Computed values

r2SCAN meta-GGA run on La3Sb5O12 in I-43m finished: Pugh ratio (K/G) = 1.51, compressional wave velocity = 4.34 km s⁻¹, transverse wave speed cT = 2.58 km s⁻¹, average speed of sound = 2.85 km s⁻¹, Debye temperature θD = 327 K, minimum phonon thermal conductivity = 0.78 W/(m·K)
HSE06 hybrid DFT run on Rb3NaTi2Cl9 in Cm finished: theoretical min. direct gap = 0.91 eV
r2SCAN shifted to the HSE06 gap run on CaSn2F11 in Ibam finished: refractive index for 589 nm light polarised parallel to the a-axis = 1.38, index of refraction for b-polarized light (589 nm) = 1.45, refractive index at 589 nm for light polarized along c = 1.39
r2SCAN+rVV10 run on Cs2UHfS6 in R-3m finished: 3p-projected electron count per S site in the occupied bands = 4.5, sulfur 3p band centre (filled states only, valence band top at zero) = -2.16 eV
HSE06 hybrid DFT run on RbPbSmBr6 in P-31c (remark: 4f levels left out) finished: theoretical band-gap energy = 5.00 eV
r2SCAN+rVV10 run on Sr3Bi2Se6 in R-3m finished: valence-band hole effective mass within the ab plane = 0.55 mₑ
r2SCAN meta-GGA run on Zr4Rh12P in Im-3m finished: absorptive part of the interband relative permittivity at 3 eV = 28, absorptive part of the interband relative permittivity at 5 eV = 9.3
r2SCAN meta-GGA run on Li2PdPb2 in Fddd finished: bare conduction-electron plasma energy Ep = 5.25 eV, minimum unscreened plasma energy over polarizations = 4.88 eV, lowest plasmon energy = 11.72 eV, Q_LSP (−ε′/ε″) at 633 nm = 0.60, opaque-surface solar absorptance α_sol = 36 %, visible light transmittance of a 10 nm film = 43 %
r2SCAN meta-GGA run on LaAg2As2 in I4/mmm finished: 5d-projected electron count per La site in the occupied bands = 2.0, 4f-projected electron count per La site in the occupied bands = 0.2, centre of gravity of the occupied La 4f states with respect to the Fermi energy = -1.51 eV, 4d-projected electron count per Ag site in the occupied bands = 9.8, centre of gravity of the occupied Ag 4d states with respect to the Fermi energy = -4.94 eV, 4s-projected electron count per As site in the occupied bands = 1.7
r2SCAN meta-GGA run on Pd12ZnBi3 in P4/mmm finished: 4d-projected electron count per Pd site in the occupied bands = 9.4, centre of gravity of the occupied Pd 4d states with respect to the Fermi energy = -2.85 eV, 3d-projected electron count per Zn site in the occupied bands = 10, centre of gravity of the occupied Zn 3d states with respect to the Fermi energy = -7.08 eV, 6s-projected electron count per Bi site in the occupied bands = 1.7, centre of gravity of the occupied Bi 6s states with respect to the Fermi energy = -11.47 eV
r2SCAN meta-GGA run on Sc2HfIn in P21/m finished: dNN(Hf–Hf) = 2.97 Å, minimum scandium–indium bond distance d_min = 3.02 Å, minimum scandium–hafnium bond distance d_min = 3.05 Å
r2SCAN meta-GGA run on Sr8CuAu2 in C2/m finished: average volume per atom = 42.6 Å³/atom
r2SCAN meta-GGA run on KNb3O6(SeO3)2 in Pbcm finished: me* = 1.40 mₑ
r2SCAN meta-GGA run on La2PdPtZn4 in Amm2 finished: absorptive part of the interband relative permittivity at 3 eV = 11, absorptive part of the interband relative permittivity at 5 eV = 6.3
r2SCAN shifted to the HSE06 gap run on LaHPo in P-6m2 finished: index of refraction at 589 nm for light polarized perpendicular to the c-axis = 3.30, refractive index at 589 nm for light polarized along c = 3.50
r2SCAN meta-GGA run on TiPdAg in P4/nmm finished: reflectivity at 450 nm = 61 %, reflectivity at 550 nm = 66 %, reflectivity at 633 nm = 62 %, reflectivity at 650 nm = 62 %